Calculated properties

GGA-PBEsol gives orthorhombic MnFePtPd in Cmmm, orthorhombic (-1% biaxial strain in the (001) plane) a calculated energy gap of 0.00 eV.
PBE+D3(BJ) predicts that trigonal SnBi2Sb2Te7 in P-3m1, trigonal (at 1.5 GPa) has an atomic volume of 31.2 A^3/atom.
HSE06@PBE predicts that a nanosheet of HfSSe has an electron affinity χ of 4.63 eV.
GGA-PBE predicts that rock-salt ScBi (+1% uniaxial strain along [111], other dimensions held) (remark: without LO-TO splitting) has a highest phonon wavenumber at q = 0 (without LO–TO splitting) of 178 cm^-1.
r²SCAN gives trigonal HfZr3CN3 in P3m1, trigonal a DOS within ~0.2 eV of EF of 0.255 states/eV per atom.
GGA-PBE gives tetragonal RbKHgO2 in I4mm, tetragonal (+2.4% uniaxial strain along [001], other dimensions held) (remark: without LO-TO splitting) a highest phonon wavenumber at q = 0 (without LO–TO splitting) of 571 cm^-1.
SevenNet-l3i5 (machine-learned potential) gives trigonal Cu3Bi2PS6 in P-3m1, trigonal an atomic volume of 18.3 A^3/atom.
GGA-PBE gives CsHoMnSe3 in Cmcm an a-axis lattice constant of 4.201 Å, a lattice parameter b of 16.25 Å and a unit-cell edge length c of 11.04 Å.
r²SCAN gives orthorhombic NiCu in Cmmm, orthorhombic (at 12 GPa) a Fermi velocity averaged over the Fermi surface of 3.624 10⁵ m/s.
GGA-PBE gives Ge5C in P-62m (-1% biaxial strain in the (0001) plane) a DOS within ~0.4 eV of EF of 0.066 states/eV per atom, an E_strain of 2.953 meV atom⁻¹ and a half-trace of the in-plane stress tensor (compression negative) of -2.335 GPa.
rev-vdW-DF2 gives trigonal WMoS2Se2 in P3m1, trigonal (remark: without LO-TO splitting) a highest phonon wavenumber at q = 0 (without LO–TO splitting) of 433 cm^-1.
PBE0 gives trigonal Mo2S2SeTe in P3m1, trigonal (-0.5% biaxial strain in the (0001) plane) a calculated energy gap of 1.52 eV.
PBE+D3(BJ) predicts that monoclinic Cd2Ti2P3Cl3 in C2/m, monoclinic (remark: without LO-TO splitting) has a highest phonon wavenumber at q = 0 (without LO–TO splitting) of 368 cm^-1.
r2SCAN+rVV10 predicts that tetragonal Na2Cu2SeTe in P4mm, tetragonal has an atomic volume of 20.3 A^3/atom.
r²SCAN gives hexagonal Ta3Co3Ge2Si in P-6, hexagonal a formation enthalpy of -0.37 eV per atom.
GGA-PBEsol gives Hf2SnSiO8 in I-4m2 (-4.5% biaxial strain in the (110) plane) a direction-averaged hole mass mh (harmonic mean) of 3.313 m₀, an E_strain of 48.76 meV atom⁻¹ and a half-trace of the in-plane stress tensor (compression negative) of -15.10 GPa.
GGA-PBE predicts that hexagonal HgSbTe2 in P-6m2, hexagonal (remark: doubtful) has a DOS within ~0.2 eV of EF of 0.788 states/eV per atom and a Fermi velocity averaged over the Fermi surface of 3.257 10⁵ m/s.
GGA-PBE predicts that a nanosheet of ZrPtSe3Te (-2% biaxial strain in its plane) has a workfunction of 4.34 eV.
PET-MAD-S 1.6 (machine-learned potential) gives cubic AlSb in F-43m, cubic (-3% uniaxial strain along [111]) an E_strain of 6.591 meV atom⁻¹ and a σ (uniaxial, tension positive) of -2.480 GPa.
revPBE predicts that hexagonal WN in P63mc, hexagonal has a DOS within ~0.2 eV of EF of 0.675 states/eV per atom and a Fermi velocity averaged over the Fermi surface of 3.980 10⁵ m/s.
GGA-PBE gives rhombohedral Cd5S3Se2 in R3m, rhombohedral a crystal density of 4.908 g/cm3, a mean distance to the closest neighbouring atom of 2.594 Å, an a-axis lattice constant of 4.274 Å, a unit-cell edge length c of 52.37 Å and a Cd-site bond length averaged over the 4 nearest neighbours of 2.619 Å.
GFN1-xTB (tight binding) predicts that orthorhombic GeSi15 in Amm2, orthorhombic has an atomic volume of 22.1 A^3/atom.
GGA-PBEsol gives PbSnSTe in C2/m (remark: doubtful: it includes the strain energy of another functional's geometry) a formation enthalpy of -0.38 eV per atom.
r²SCAN predicts that orthorhombic BeTiCTe in I212121, orthorhombic has a formation enthalpy of -0.06 eV per atom.